DFT results

W(110) (clean surface), reaction [C5H7O2]* + Hf(MeCp)2Me2 → Me* + [C5H7O2]Hf(MeCp)2Me* (Hf(MeCp)2Me2 = dimethylbis(methylcyclopentadienyl)hafnium) at a full inhibitor layer of acetylacetone (enol) (bound by Hacac → C5H7O2* + ½ H2; 2.7 per nm²), 1.48 nm² supercell; optB88-vdW//r2SCAN+rVV10 (remark: not checked against measurements; a higher saddle may lie on the way; an unconfirmed saddle); transition-state energy (relative to the separated reactants): 1.83 eV; activation barrier (from the adsorbed state): 2.68 eV
a-HfO2 with a surface OH coverage of 6.7 per nm², reaction O-H* + HfCl4 → O-HfCl3* + HCl at a full inhibitor layer of FC6H4NH2 (bound by FC6H4NH2 + OH* → C6H5NF* + H2O; 3.3 per nm²), less one molecule per cell,, 1.19 nm² supercell; r2SCAN+rVV10 (remark: not checked against measurements; one patch of a glass that a learned potential made); transition-state energy (relative to the separated reactants): -1.04 eV; activation barrier (from the adsorbed state): 1.73 eV; shift of the transition-state energy by the inhibitor (inhibited less uninhibited surface, each at its best site): 0.60 eV; reaction energy (from the separated reactants to the adsorbed products): -1.35 eV; reaction energy (from the separated reactants to the separated products): -1.21 eV
Ru(0001) (clean surface), reaction Ru(tmm)(CO)3 → C7H5O3Ru* + H* (by C-H scission; Ru(tmm)(CO)3 = tricarbonyl(trimethylenemethane)ruthenium) at a full inhibitor layer of butyl(dimethylamino)dimethylsilane (bound by SiMe2(nBu)(NMe2) → SiC8H20N* + ½ H2; 1.9 per nm²), 1.57 nm² supercell; optB88-vdW//r2SCAN+rVV10 (remark: not checked against measurements; a higher saddle may lie on the way; the inhibitors move aside, over an unknown barrier; the top may be a constrained point on the way into the layer); transition-state energy (relative to the separated reactants): -0.37 eV; shift of the transition-state energy by the inhibitor (inhibited less uninhibited surface, each at its best site): 2.35 eV
clean (100) surface of TiN, reaction [C2H5S]* + MoCl5 → Cl* + [C2H5S]MoCl4* at a full inhibitor layer of diethyl disulfide (bound by Et2S2 → 2 C2H5S*; 2.8 per nm²), 1.78 nm² supercell; r2SCAN+rVV10 (remark: not checked against measurements; the top may be a constrained point on the way into the layer); transition-state energy (relative to the separated reactants): -1.09 eV
Cu(111) (clean surface), reaction [C2H3O2]* + HfCp2Me2 → Me* + [C2H3O2]Hf(C5H5)2Me* (HfCp2Me2 = bis(cyclopentadienyl)dimethylhafnium) at a full inhibitor layer of acetic acid (bound by AcOH → C2H3O2* + ½ H2; 6.7 per nm²), less one molecule per cell,, 1.48 nm² supercell; r2SCAN+rVV10 (remark: not checked against measurements; from a constrained structure, not a true saddle); transition-state energy (relative to the separated reactants): -0.09 eV; activation barrier (from the adsorbed state): 0.50 eV
a-SiO2 with a surface OH coverage of 4.1 per nm², reaction Si(OH)(OtBu)3 → C12H27O4Si* + H* (by O-H scission; Si(OH)(OtBu)3 = tris(tert-butoxy)(hydroxy)silane) at a full inhibitor layer of (dimethylamino)trimethylsilane (bound by SiMe3(NMe2) + H* → SiC3H9* + C2H7N; 2.8 per nm²), less one molecule per cell,, 1.45 nm² supercell; rev-vdW-DF2//r2SCAN+rVV10 (remark: not checked against measurements; one patch of a glass that a learned potential made; the slab has a lower form); transition-state energy (relative to the separated reactants): 0.95 eV; activation barrier (from the adsorbed state): 1.82 eV; shift of the transition-state energy by the inhibitor (inhibited less uninhibited surface, each at its best site): 1.13 eV; reaction energy (from the separated reactants to the adsorbed products): -0.66 eV